According to DD-RSH-CAM, a zinc vacancy in Sn2ZnBeAs4 (I-4, #82) has a transition level above valence band (+2/+1) of 0.16 eV and a transition level below conduction band (+2/+1) of 1.06 eV.